Simulation summary

Within MACE-MPA-0 (machine-learned potential), Ag substituting for Pd (12-fold site) in Pd5Al2 in C2/c (1 in 20) is found to have a ΔE_sub of 0.62 eV.

Within GGA-PBEsol, the point defect Bi(Sn) in Pb2Sn2Se3Te in Pmmm (1-in-8 replacement) (remark: doubtful) is found to have a ΔE_sub of 0.47 eV.

The point defect Te(S) (next to 2 Cu and 1 V) in RbCu2VS4 in Ama2 (1-in-16 replacement) was studied in r²SCAN, where its ΔE_sub equals 1.05 eV.

Within SCAN+rVV10, Be substituting for Ga (next to 3 As and 1 P) in InGa3PAs3 in Pmm2 (1 in 12) (remark: doubtful: it includes the strain energy of another functional's geometry) is found to have a ΔE_sub of 0.57 eV.

Within HSE06, the point defect Pt(Al) in hcp Al in P63/mmc (1-in-36 replacement) (remark: doubtful: it includes the strain energy of another functional's geometry) is found to have a ΔE_sub of -1.89 eV.

Se substituting for As in In4P3As in Pmm2 (1 in 4) was studied in MACE-MPA-0 (machine-learned potential), where its ΔE_sub equals -0.28 eV.

The point defect Sb(Se) (site 1 of 2) in Sn3S4Se2 in P3m1 (1-in-14 replacement) was studied in rVV10, where its ΔE_sub equals 1.64 eV.

Within r²SCAN, the point defect Zn(Co) in full-Heusler Co2FeAl (1-in-16 replacement) is found to have a ΔE_sub of 0.98 eV.

Within r²SCAN, the point defect Ga(Zn) in Mg2ZnS2Se in Cmc21 (1-in-8 replacement) is found to have a ΔE_sub of 1.71 eV.

Within vdW-DF-C09, the point defect Bi(Te) (site 1 of 3) in MgTe in R3m (1-in-21 replacement) (remark: doubtful: it includes the strain energy of another functional's geometry) is found to have a ΔE_sub of 2.76 eV.

Within GGA-PBEsol, the point defect Ge(O) in powellite (CaMoO4) (1-in-16 replacement) is found to have a ΔE_sub of 6.99 eV.

In substituting for Nb in fergusonite LaNbO4 in C2/c (1 in 4) was studied in SCAN+rVV10 (remark: doubtful: it includes the strain energy of another functional's geometry), where its ΔE_sub equals 8.97 eV.